First-principles data

Task: estimate the r²SCAN result for an interfacial N dangling bond backed by two Si and one Al, with F added, in Si3N4 on the polar faces of Al0.25Ga0.75N (a-Si3N4, 1.1 Å from interface 1 on metal-polar Al0.25Ga0.75N(0001)) (remark: one site in one model; a lower structure may be missing; the passivant doesn't stay bonded at the defect; the defect moves or rebonds away from this site; the same calculation in HSE06 missed its lab check).
Answer: (-1/-2) charge transition level above the VBM of Al0.25Ga0.75N 1.42 eV

Q: What does r²SCAN give for an N vacancy near the interface of SiO2 on the polar faces of Al0.25Ga0.75N (3.2 Å into the Al0.25Ga0.75N from interface 2, the N face, (000-1), of Al0.25Ga0.75N against SiO2, at a site bonded to 2 Al + 2 Ga) (remark: one site in one model; includes a wider rearrangement of the stack; the same calculation in HSE06 missed its lab check)?
A: The (+3/+2) charge transition level above the VBM of Al0.25Ga0.75N is 0.67 eV.